With EAM (force field), we obtain for the (001) face of nickel monoaluminide (NiAl) (space group Pmmn) (5.1 Å thick film) a surface energy of 1.7 J m-2.
Calculations on the (110) face of NaLiSiH6 (space group F-43m) (5.0 Å thick film) with MACE-MPA-0 (machine-learned potential) yield a surface energy of 0.4 J m-2.
Calculations on the (11-20) face of lanthanum yttrium oxide (LaYO3) (space group P3m1) (3.8 Å thick film) with PBE yield an electron affinity of 1.5 eV.
With PBEsol, we obtain for the (10-10) face of ordered Sn0.5Ge0.5 (space group P63mc) (11.2 Å slab, dangling bonds saturated with H) a surface energy γ relative to the bulk crystal and gas-phase H2 of 0.368 J m-2.
With PBEsol, we obtain for the (11-20) face of Cr2SbTe (space group P-6m2) (8.0 Å thick film) a surface energy of 1.0 J m-2.
With PBEsol, we obtain for the (010) face of Nb2W3 (space group Fmmm) (4.5 Å thick film) an avg. NN distance rNN of 2.631 Å, a slab thickness between the outermost nuclei of 2.295 Å and a smallest interatomic separation of 2.539 Å.
Calculations on GeSb2SeTe3 (space group R3m) with LDA (remark: without LO-TO splitting) yield a maximum zone-center phonon frequency (no LO-TO splitting) of 189 1/cm.
Calculations on a neutral As vacancy in SrAgNiAs2 (space group I-4m2) (under +2% of biaxial strain in the (001) plane, 25-atom cell) with PBEsol yield a density of states N(E) averaged over approximately EF ± 0.4 eV of 0.508 states/eV per atom.